* ordered Ge$_{0.625}$Si$_{0.375}$ (No. 156), -0.5% uniaxial strain along [11-20]: PW91 total energy per atom referenced to zero strain 0.244 meV/atom, uniaxial stress (tension positive) -0.686 GPa
* ordered PbTe$_{0.75}$Se$_{0.25}$ (No. 221): PBEsol ΔE$_{f}$ -0.39 eV/atom